First-principles data

crystal; space group; theory; result
Fe2AlSi2; P-3m1; MACE-MPA-0 (machine-learned potential); bulk modulus K 180 GPa
Mg2CdZn3Se6 (magnesium cadmium zinc selenide); P3m1, #156; PET-OMat-S (machine-learned potential); cell volume per atom 25.7 Å³/atom